First-principles data

Task: estimate the ωB97X-D3(BJ) result for the gas-phase ligand exchange Pt(MeCp)(CH3)3 + SiH(CH3)3 → PtH(MeCp)(CH3)2 + Si(CH3)4.
Answer: reacting Pt-C bond length in reactant 1 2.05 Å, Mayer bond order of the first reactant's reacting platinum–carbon bond 0.95, Hirshfeld atomic charge on platinum in reactant 1 0.49 e, r(Si-H) for the reacting bond of reactant 2 1.49 Å, Mayer bond order of the reacting Si-H bond in the second reactant 0.94 and Hirshfeld charge on Si in the second reactant 0.36 e

Task: estimate the DFT-LDA result for monolayer SiGeTe₂ in the SnS structure, Si and Te on top, Ge and Te at the bottom (energy-minimized from a polar starting model) (remark: not checked against measurements; another form is lower than the polar one).
Answer: lattice constant along the armchair direction 4.175 Å, length of the zigzag lattice vector 4.096 Å, vertical distance between the topmost and bottommost atoms 2.95 Å, off-center displacement of the metal ions along the armchair axis 0.210 Å and voltage of the top-side vacuum with respect to the bottom-side vacuum -0.130 V

Q: What does GGA-PBEsol give for the band of the Ge-H stretch of GeH bonded to Ge and two Si (one mode per cell) at the reacting site after the step Ge2H6(g) → Ge2H5* + H* (at the two atoms of one dimer (bare Ge and bare Ge)) on (001) face of silicon (2×1 structure, rest of the surface covered with H) (2.4 nm² supercell) (remark: not checked against measurements; the product may have lower forms)?
A: The IR intensity per cell with the field normal to the surface is 15 km/mol.

Q: What does GGA-PBEsol give for the band of the antisymmetric deformation of CH3 bonded to In (4 modes per cell) at the reacting site after the step O-SiMe3* + InMe3 → O-InMe2* + SiMe4 (earlier: SiMe3(NMe2) binds at O-H and loses NMe2 as HNMe2) on hydroxylated α-cristobalite SiO₂(101) (single silanols, 4.9 OH/nm²) (1.6 nm² supercell) (remark: such values missed their lab check in r2SCAN+rVV10; another conformer than in r2SCAN+rVV10; the product may have lower forms)?
A: The harmonic freq. (intensity-weighted avg.) is 1384 1/cm.

Q: What does r²SCAN give for a Zn atom (bonded to 4 O; 2.03 Å from the defect) at an O vacancy (charge +2; the missing O was bonded to 5 Zn; nearest metals Zn at 2.0 Å, Zn at 2.1 Å, Zn at 2.1 Å, Zn at 2.5 Å and Zn at 2.5 Å) in amorphous indium-zinc oxide (1:2 In:Zn) (remark: such values missed their lab check; a learned potential made the glass; includes a lasting rearrangement of the glass)?
A: The nuclear quadrupole coupling constant C_Q of ⁶⁷Zn is -20.2 MHz and the EFG asymmetry parameter η is 0.82.

Task: estimate the rev-vdW-DF2 result for Sc(Me-amd)Cp2 adsorbed on Al/Sc-terminated Al3Sc(111) precovered with 15.3 Al per nm² (2.03 nm² cell, Me-amd: N,N'-dimethylacetamidinate) (remark: this method missed its lab check on clean surfaces; the surface itself rearranges; the layer rearranges into a higher form than its reference, and a lower one may exist).
Answer: adsorption energy E_ads (negative = bound) -0.97 eV

Task: estimate the r²SCAN result for F on O's site in amorphous In-Ga-Zn oxide (In:Ga:Zn = 4:1:1) (at an O site originally bonded to In at 2.05 Å, In at 2.18 Å, In at 2.26 Å, In at 2.46 Å) (remark: a learned potential made the glass; not checked against measurements; one site in one model).
Answer: Fermi level, counted upwards from the conduction band minimum, at which the ion takes two electrons and parts into a neutral O vacancy and a distant ion (charge +1) 1.20 eV

Q: What does r2SCAN+rVV10 give for the etch step NF3(g) → F (on 1 In) + NF2 (on 1 As) (NF3 breaking its N-F bond) on (110) face of In₀.₅Ga₀.₅As with no preadsorbed species (1.46 nm² supercell) (remark: its k-points omit Γ, so the gap may be too wide; the alloy is an ordered stand-in)?
A: The vacuum-referenced highest occupied eigenvalue of the slab prior to the step is -5.39 eV and the pre-reaction lowest unoccupied energy level of the slab with respect to vacuum is -3.75 eV.

Q: What does r2SCAN on HSE06 geometries give for a Li–La defect pair (Liᵢ–La_Hf) in monoclinic HfO₂ (charge +1, spin 1/2, about C1 symmetry, nucleus: Hf with 7 O at 2.03 to 2.73 Å and 1 Li at 2.58 Å, 2.73 Å from the atom with the most spin) (remark: the isotropic part lacks core polarization)?
A: The isotropic hyperfine coupling constant of ¹⁷⁷Hf is -11.8 MHz and the ¹⁷⁷Hf anisotropic hyperfine parameter b (A∥ = a + 2b) is -0.31 MHz.

Q: What does BEEF-vdW on rev-vdW-DF2 geometries give for an ordered monolayer of the phosphonic acid C6H6F9O3P (R-PO(OH)2 → RPO3H* + ½ H2, R = 1H,1H,2H,2H-perfluorohexyl) on clean Rh(111) (remark: this kind of calculation missed its lab check)?
A: The packing density with the lowest energy per molecule among 2.3, 2.68 and 3.22 is 2.68 molecules/nm².

Q: What does HSE give for a •In≡P2O dangling bond with an added F, near the Al₂O₃/InP(001) interface with In termination (depth 0.4 Å in InP from interface 1, upper cation-terminated InP(001)/Al₂O₃ interface) (remark: one site in one model; includes a wider rearrangement of the stack; the site was built around H, so may be tight; a lower structure may be missing; the passivant also bonds to other atoms; not checked against measurements)?
A: The F binding energy, E_F at the valence band top of InP, reference interstitial F 9.1 Å into InP, positive when bound is 0.77 eV and the energy to release F into an interstitial site 9.1 Å into InP, Fermi level mid-gap in InP is 1.46 eV.

Q: What does ωB97M-V//ωB97X-D3(BJ) give for the gas-phase reaction Mo(N(CH3)2)4 + SiH(NH2)3 → MoH(N(CH3)2)3 + Si(NH2)3(N(CH3)2) (second reactant: a molecular model of a hydride on nitride; surface modeled: silicon nitride) (remark: not checked against measurements)?
A: The ΔH_r(T = 298 K) is 6.3 kJ/mol, the free enthalpy of reaction Δ_rG at 100 °C and 1 bar is -6.1 kJ/mol, the free enthalpy of reaction Δ_rG at 200 °C and 1 bar is -9.4 kJ/mol, the free enthalpy of reaction Δ_rG at 300 °C and 1 bar is -12.7 kJ/mol and the free enthalpy of reaction Δ_rG at 400 °C and 1 bar is -16.0 kJ/mol.

Q: What does r²SCAN give for a Li–Li defect pair (Li_Zn–Li_Zn) in ZnGaInO₄ in P2/m (cation-ordered structure, total magnetic moment 1 μB for q = -1 and 0 μB for q = -2) (remark: the pair isn't bound at some charges; the carrier changes its orbital on the way; such barriers missed their lab check, and real ones can be far lower)?
A: The classical barrier for electron capture at charge state -1 (configuration-coordinate diagram) is 0.00 eV.

Task: estimate the r2SCAN on r2SCAN+rVV10 geometries result for the reaction Ge-Se + HF → Ge-F + H-Se of one molecule with one Ge-Se bond in GeSe₂ in non-crystalline form (one representative site, d(Ge–Se) = 2.41 Å, ∠Ge–Se–Ge = 103°, attacked Ge bound to 4 Se, leaving Se to 2 Ge) (remark: barely checked against measurements; a learned potential made the glass; probably about 0.2 eV too low, to judge by coupled cluster on molecules; includes a lasting rearrangement of the glass; a higher saddle may lie on the way).
Answer: energy of the activated complex relative to the free gas and the bare glass 1.12 eV

Task: estimate the harmonic transition-state theory on rev-vdW-DF2 result for the reaction Cu(Me-amd)* → Cu* + Me-amd* on Al-terminated θ-CuAl2(001) precovered with 2.7 CH3CH(CH2)CH3 per nm² (1.46 nm² cell, Me-amd: N,N'-dimethylacetamidinate) (remark: this method missed its lab check on clean surfaces' barriers; the surface itself rearranges; the saddle has no imaginary mode on a rigid slab; the search may have missed a lower arrangement of the layer; may be too fast, as any rise to the separated fragments isn't counted).
Answer: log₁₀ of the forward rate constant k_f (s⁻¹) at 200 °C 11.5, log₁₀ of the forward rate constant k_f (s⁻¹) at 300 °C 11.7 and log₁₀ of the forward rate constant k_f (s⁻¹) at 400 °C 11.7

Task: estimate the r2SCAN ΔSCF on r2SCAN+rVV10 geometries result for a surface Ru atom (bonded to 9 Ru, and to 2 C and 2 Co of the adsorbate; 0.2 Å above the adsorbate-free surface's top heavy atom) beside intact adsorbed dicobalt hexacarbonyl tert-butylacetylene on clean Ru(0001) (coverage = 0.63/nm2) (remark: its lab check passed, but had no case like this; partly dissociated, with a bond stretched by over 18%).
Answer: E_B(Ru 3d5/2) (E_F = 0, calibrated to one experimental line) 279.84 eV, Ru 3d5/2 CLS relative to the substrate component -0.15 eV, Ru 3d5/2 CLS in the initial-state approximation, relative to the substrate peak -0.16 eV and Ru 3d5/2 final-state shift vs. the substrate line 0.01 eV

Task: estimate the r²SCAN result for a Ge–C defect pair (Ge_Si–C_N) in beta-Si₃N₄ (lowest-energy configuration for each charge state) (remark: not checked against measurements).
Answer: trap level E_t − E_v (+/0) 0.38 eV, dε(+1/0)/dP, referenced to the VBM 16 meV/GPa and ∂(E_CBM − ε(+1/0))/∂P -2 meV/GPa

Q: What does r2SCAN on HSE06 geometries give for Al on La's site next to N on O's site in hexagonal La2O3 in P-3m1 (charge +2, spin 1/2, on the O site with 4 La at a mean 2.39 Å, about C1 symmetry, nucleus: O with 1 N at 1.37 Å and 5 La at 2.70 to 3.11 Å, 1.37 Å from the atom with the most spin) (remark: in a test radical the isotropic part was over 25% off the all-electron value)?
A: The ¹⁷O Fermi contact term is -40.1 MHz and the axial component of the ¹⁷O hyperfine tensor, (A∥ − A_iso)/2 is -42.5 MHz.

Task: estimate the ωB97M-V/SMD//B3LYP-D4 result for the transition state in the aqueous cleavage of the Hf-O bond of Hf(OH)3-OY(OH)2(H2O) (a cluster model of doped or mixed HfO2) by water (3 further explicit waters, in pure water, hydrolysis; at this point: Hf-O breaks).
Answer: Wiberg bond index of the Hf–O bond to the leaving group 0.14 and q_IAO(leaving O) -0.66 e

Task: estimate the HSE06-D3(BJ)//r2SCAN+rVV10 result for the ligand transfer F* + GaCl3 → Cl* + GaFCl2, which hands Cl to a top Ga atom (originally bonded to 3 F and 2 O) on fluorinated (010)-oriented beta-phase Ga₂O₃, fluorine areal density 11.6×10¹⁴ cm⁻² (surface unit cell of 1.37 nm²) (remark: not checked against measurements; the surface is metastable, as it has a lower form).
Answer: ΔE_min of the bound states found relative to the separated reactants -2.11 eV

Q: What does rev-vdW-DF2 give for the reaction SiH₂Cl₂* → SiHCl₂* + H* on Si-terminated NiSi₂(111) precovered with 5.2 CH₂CHCH₂ per nm² (1.15 nm² surface supercell) (remark: this method missed its lab check on clean surfaces' barriers; the surface itself rearranges; the layer has a lower arrangement that the search missed; the barrier may be too high, as the path starts above the reactants' lowest state; the layer rearranges into a higher form than its reference, and a lower one may exist; the search may have missed a lower arrangement of the layer)?
A: The barrier height from the adsorbed reactant to the transition state is 1.77 eV and the activation energy of the reverse reaction from the separately adsorbed products is 1.82 eV.

Task: estimate the harmonic transition-state theory on RPBE//rev-vdW-DF2 result for the reaction CoCp2* → Co(cyclo[CCHCHCHCH])(Cp)* + H* on Co(0001) (remark: an adsorbate's ring lies on the surface, and has nearly left its metal; it probably has a faster way to split).
Answer: log10(k_rev/s⁻¹) at 300 °C, per site at unit coverages 2.7

Task: estimate the rev-vdW-DF2 result for the reaction Pt(CH3)3(Cp)* → Pt(cyclo[CCHCHCHCH])(CH3)3* + H* on Si-terminated PtSi(011) (axes b < a < c) precovered with 5.7 Cl per nm² (1.58 nm² surface supercell) (remark: this method missed its lab check on clean surfaces' barriers; the surface itself rearranges; the layer rearranges into a higher form than its reference, and a lower one may exist).
Answer: barrier height from the adsorbed reactant to the transition state 1.32 eV and E_TS − E(gas-phase reactant) 0.89 eV

Task: estimate the r²SCAN result for Ga_As near the interface of pseudomorphic In₀.₅Ga₀.₅As on InP(001) (3.8 Å into the In0.5Ga0.5As from interface 1, at a site bonded to 2 Ga + 2 In, Fermi level at the VBM of In0.5Ga0.5As, against α-Ga and grey As) (remark: one site in one model; not checked against measurements).
Answer: ΔE_f, charge state +1 2.27 eV, ΔE_f, charge state 0 2.10 eV, ΔE_f, charge state -1 2.32 eV and ΔE_f, charge state -2 2.87 eV

Task: estimate the GGA-PBEsol result for a H–C defect pair (Hᵢ–C_Ge) in diamond-cubic Ge in Fd3̄m (at the measured lattice, charge 0, C3v symmetry, local vibrational mode: the 3rd highest of 4, 2-fold degenerate).
Answer: harmonic mode frequency ω (64-site supercell, Brillouin zone sampled at one point) 538 1/cm

Task: estimate the vdW-DF2 result for hexafluoroacetylacetone (enol) adsorbed on bare Al(111) (coverage 0.91 per nm², intact) (remark: the same calculation in r2SCAN+rVV10 missed its lab check).
Answer: adsorption energy (negative if bound) -1.62 eV

Q: What does r2SCAN on HSE06 geometries give for a substitutional Y impurity at the Zr site in monoclinic ZrO₂ (charge 0, spin 1/2, about C1 symmetry, nucleus: Zr with 7 O at 2.06 to 2.19 Å, 2.19 Å from the atom with the most spin) (remark: a lower, rearranged state exists)?
A: The quadrupolar coupling constant of ⁹¹Zr is -24.6 MHz and the net spin within the atom's Voronoi cell is -0.016 electrons.

Q: What does r²SCAN give for a Ga atom (bonded to 4 O; to 5 O without the defect; 2.44 Å from the defect) at an O vacancy holding one H (charge +1; as H on metal; the missing O was bonded to 1 Ga and 2 Zn; nearest metals Zn at 1.7 Å, Zn at 1.9 Å, Ga at 2.4 Å, Zn at 2.8 Å and Zn at 2.8 Å) in amorphous Ga-Zn oxide (Ga:Zn = 1:5) (remark: such values missed their lab check; a learned potential made the glass)?
A: The nuclear quadrupole coupling constant C_Q of ⁷¹Ga is 18.2 MHz and the EFG asymmetry parameter η is 0.41.

Task: estimate the HSE result for vanadium (V, which isn't a vacancy) on Si's site in 4H-SiC in P63mc (4H polytype, charge 0, spin 1/2, on the quasi-cubic site of Si, about Cs symmetry, nucleus: Si with 4 C at 1.87 to 1.90 Å, 3.07 Å from the atom with the most spin, mean of 2 alike) (remark: the isotropic part lacks core polarization).
Answer: A_iso(²⁹Si) -26.2 MHz and anisotropic part b of the silicon-29 hyperfine interaction (where A∥ = a + 2b) -1.64 MHz

Q: What does rev-vdW-DF2 give for CH₃CHCH₂* → CH₃CHCH* + H* on the Al-terminated D0₂₃ ZrAl₃(110) surface (remark: not checked against measurements)?
A: The reaction energy at infinite separation of the adsorbed species is 0.10 eV.

Task: estimate the HISS + transition-state theory with a kT/h prefactor result for oxygen vacancy near the interface of germanium (001) with HfO₂ (0.4 Å into the amorphous HfO2 from interface 1, the upper (001) face of Ge against HfO2, total charge +2, reaction: H in the O vacancy + H on a nearby anion → the vacancy + H2) (remark: one path at one site in one model; the vacancy has moved by the end; not checked against measurements).
Answer: log10 of the reverse-reaction rate per second with zero-point vibrational energy correction, 125 °C 3.2 and log10 of the reverse-reaction rate per second with zero-point vibrational energy correction, 400 °C 7.4

Task: estimate the rev-vdW-DF2//r2SCAN+rVV10 result for the etch step CH2F2(g) → CH2 (on 2 O) + 2 F (each on 1 Ti), with the surface's Ti-O and Ti-O parted (CH2F2 breaking its C-F bond) on bare anatase TiO₂(001) surface (surface unit cell of 1.28 nm²) (remark: not checked against measurements; the surface is metastable, as it has a lower form).
Answer: activation energy from the adsorbed state 0.67 eV, transition state energy with respect to the separated reactants 0.18 eV, reverse barrier 4.24 eV and overall barrier height, max(E_j − E_i) for state j after state i 0.67 eV